First-principles data

optB88-vdW on rev-vdW-DF2 geometries predicts that an ordered monolayer of the phosphonic acid C12H11O3P (R-PO(OH)2 → RPO3H* + H*, R = biphenyl-4-yl, H* on a surface anion) on bare wurtzite ZnO(10-10) (2-molecule cell, 3.98 molecules/nm²) (remark: this kind of calculation missed its lab check; such changes were mostly too negative; protons moved, so the layer isn't quite the equation's product) has a ΔWF upon coating (vacuum-level offset, band bending not included) of -0.56 eV.

r²SCAN with HSE06 band edges gives a tantalum interstitial in ordered Mg0.125Zn0.875Se (F-43m, cubic) (ordered phase of the alloy) (remark: a lower state may be missing; a charge may not be stable; a further charge may be stable) a highest stable charge state of 5 e.

r²SCAN+rVV10 predicts that parallel CdI2-type ZnBr2 bilayer, AbC AbC stacking (sites lettered from the bottom, anions in capitals) (stacking listed bottom to top, anions in uppercase) has an interlayer separation measured between the facing planes of atoms of 3.293 Å and a rigid-layer breathing mode frequency of 27.9 1/cm.

r²SCAN+rVV10 predicts that polar orthorhombic (Pca21) Hf0.5Zr0.5O2 ((101) film at -3% biaxial strain, one quasi-random Hf16Zr16O64 cell, uniform polarization reversal through the tetragonal structure) (remark: not checked against measurements) has a ferroelectric switching barrier of 47.8 meV per formula unit, a c-axis spontaneous polarization, half the polarization change on switching of 60.2 μC cm⁻² and a projection of the spontaneous electric polarisation onto the film normal of 44.6 μC cm⁻².

PBEsol on rescaled r²SCAN geometries predicts that an additional O atom in a-Ni50Ta50 (single model, ground-state site, Ta neighbours (2.06, 2.10, 2.18, 2.20, 2.31 Å), ZPE not included) (remark: not checked against measurements; the glass itself settled at a site, which makes this unsure; a most stable site has a host atom moved to another place, and a lower one may have been missed; a learned potential made the glass) has an E_sol (most stable site, per atom, vs. triplet O2 gas) of -4.13 eV.

RPBE on rescaled rev-vdW-DF2 geometries gives inward diffusion of O at the Ti(0001) surface (1.9 O atoms/nm², from its most stable site on the surface to that up to 2.15 Å deep) (remark: the same calculation in rev-vdW-DF2 missed its lab check; magnetic, but relaxed without spin) an overall barrier height excluding zero-point energy of 1.85 eV.

HSE gives an indium vacancy defect paired with a silicon substitutional on indium in InP (indium(III) phosphide) (global-minimum configuration found for each charge state) an algebraically smallest eigenvalue of Pij, the elastic dipole tensor, in the -1 charge state with EF at the valence-band edge (positive if the crystal expands) of -17.2 eV, an intermediate principal value of the elastic dipole tensor (positive = expansive) for charge state -1, Fermi level at the VBM of -13.8 eV and an elastic dipole tensor, max. principal value (q = -1, EF at VBM, > 0 for expansion) of -10.7 eV.

ωB97M-V//r²SCAN+rVV10 predicts that the ligand transfer F* + HCl → Cl* + HF, which hands Cl to a top Ca atom (originally bonded to 7 F) on CaF2(111) slab (cell area 1.52 nm²) (remark: not checked against measurements) has an energy of the most strongly bound state found relative to the separated reactants of -0.80 eV and an E(separated products) − E(most strongly bound state found) of 0.60 eV.